Simulation summary

- P-3m1 MgCl2(0001) on P63/m Ba4Ta2O9(0001): r2SCAN+rVV10 separation work 0.167 J m-2, d_min (film–substrate) 3.38 angstrom, interface dipole (ID) 0.133 eV
- CaS(100) grown on Ga2Se3(010), fit 2: r2SCAN+rVV10 with HSE06 band edges hole barrier from the film into the substrate -0.665 eV, electron barrier from the substrate into the film 0.674 eV
- trigonal GeO2(10-10) grown on BaMg2Sb2(0001): r2SCAN+rVV10 with HSE06 band edges hole barrier from the film into the substrate -4.23 eV, electron barrier from the substrate into the film 0.0371 eV
- CaO(100) grown on CaBr2(100): r2SCAN+rVV10 with HSE06 band edges hole barrier from the film into the substrate 3.45 eV, electron barrier from the substrate into the film 2.88 eV
- LaOF(100) grown on CuGaSe2(101), fit 2: r2SCAN+rVV10 with HSE06 band edges hole barrier from the film into the substrate -2.02 eV, electron barrier from the substrate into the film 3.01 eV
- ThOSe(001) grown on Ag2SO4(111): r2SCAN+rVV10 with HSE06 band edges hole barrier from the film into the substrate 0.913 eV, electron barrier from the substrate into the film -0.939 eV
- LiPd(0001)/GaPO4(0001) interface, fit 2: r2SCAN+rVV10 (remark: this method failed a lab check: work of separation) separation work 4.27 J m-2
- Li2Te(110)/orthorhombic CaSnO3(001) interface: r2SCAN+rVV10 separation work 1.04 J m-2, d_min (film–substrate) 1.82 angstrom, interface dipole (ID) -0.000257 eV
- Ag3Sn(100)/CsO(011) interface: r2SCAN+rVV10 d_min (film–substrate) 3.71 angstrom, interface dipole (ID) 2.83 eV
- β-AlGaO3/β-Ga2O3 heterojunction (substrate: β-Al0.75Ga1.25O3(001)): a dielectric-dependent hybrid+SOC (remark: this method failed a lab check: barrier for holes) hole barrier from the first layer into the second layer -0.0993 eV
- CdSe/CdS on InP(001): HSE06+SOC electron barrier from the first layer into the second layer 0.134 eV, hole barrier from the first layer into the second layer 0.654 eV, calculated bandgap of the first layer 1.30 eV, calculated bandgap of the second layer 2.09 eV
- hexagonal Co(10-10)/Sr2Ge(001) interface: r2SCAN+rVV10 d_min (film–substrate) 2.49 angstrom, interface dipole (ID) 2.52 eV
- GaSb(110)/Cu2GeS3(010) interface: r2SCAN+rVV10 separation work 0.747 J m-2, d_min (film–substrate) 2.30 angstrom, interface dipole (ID) -0.854 eV
- ordered AgGa0.5Al0.5S2 in I-4, #82: DFT-r2SCAN D_calc 4.28 g/cm^3, E_hull (compound itself excluded from the hull) 1 meV per atom, cohesive energy Ec 3.77 eV/atom
- Ag2InGaTe4 in I-4: DFT-r2SCAN shear modulus μ 16 GPa, Young's modulus E 42 GPa
- PtGa2/InGaP2(001) metal-semiconductor junction: r2SCAN with HSE06 band edges (remark: this method failed a lab check: a barrier's change between two contacts on one III–V crystal; this method failed a lab check: a barrier's change between two nitrides or other such compounds on Si or Ge) Schottky barrier Φn 1.04 eV, Schottky barrier Φp 0.690 eV
- I4/m Zr5Te4(110) on P21/c La2SiO5(10-1): r2SCAN+rVV10 with HSE06 band edges (remark: this method failed a lab check: a barrier's change between two metals on one substrate) Schottky barrier Φn 1.73 eV, Schottky barrier Φp 4.51 eV
- ThSe(100)/Zr5Te4(110) interface: r2SCAN+rVV10 separation work 0.996 J m-2, d_min (film–substrate) 2.78 angstrom, contact potential Vc -0.956 eV
- P-4m2 AlInP2(001) [zincblende (100)] on Pnma Sr2Sn(001): r2SCAN+rVV10 separation work 1.30 J m-2, d_min (film–substrate) 2.75 angstrom, interface dipole (ID) 1.92 eV
- PdSi on Ga2AsSb(001): DFT-r2SCAN interface energy E_int 0.582 J m-2
- Mg(OH)2/PbI2 van der Waals heterostructure: r2SCAN+rVV10 with HSE06 band edges (remark: this method failed a lab check: barrier for holes) hole barrier from the bottom layer into the top layer -1.12 eV
- Ag(110)/LaFeO3(100) Schottky contact: r2SCAN+rVV10 with HSE06 band edges (remark: this method failed a lab check: a barrier's change between two metals on one substrate) Schottky barrier Φn 1.07 eV, Schottky barrier Φp 2.59 eV
- PrNbO4(010)/Ta3N5(110) interface: r2SCAN+rVV10 separation work 1.44 J m-2, d_min (film–substrate) 2.08 angstrom, interface dipole (ID) -0.913 eV
- monoclinic double perovskite Sr2YNbO6, (111) face: DFT-r2SCAN valence band maximum below the vacuum level 5.80 eV
- Fm-3m Al(100) on Fm-3m LaS(100): r2SCAN+rVV10 separation work 1.39 J m-2, d_min (film–substrate) 2.56 angstrom, contact potential Vc 2.27 eV
- PbI2(0001) [4H polytype] grown on Si3Ge(110) [diamond structure (100)]: r2SCAN+rVV10 with HSE06 band edges hole barrier from the film into the substrate -1.59 eV, electron barrier from the substrate into the film -0.221 eV
- Fd-3m YNi2(111) on F-43m BP(110): r2SCAN+rVV10 (remark: this method failed a lab check: work of separation) separation work 3.02 J m-2
- Sc3TaN4 in P63/mmc, #194: DFT-r2SCAN formation enthalpy -2.02 eV/atom
- Fm-3m Cu(100) on P21/c TaON(100): r2SCAN+rVV10 (remark: this method failed a lab check: work of separation) separation work 1.52 J m-2
- MoTeSe/Mo0.5W0.5S2 van der Waals heterostructure: r2SCAN+rVV10 with HSE06 band edges (remark: this method failed a lab check: barrier for holes) hole barrier from the bottom layer into the top layer -0.300 eV
- R-3c Ga2O3(01-12) on Pnma YScO3(110): r2SCAN+rVV10 with HSE06 band edges hole barrier from the film into the substrate -0.942 eV, electron barrier from the substrate into the film -2.61 eV
- ZnGa2O4(110)/B6As(10-11) interface: r2SCAN+rVV10 separation work 1.83 J m-2, d_min (film–substrate) 1.40 angstrom, interface dipole (ID) -0.423 eV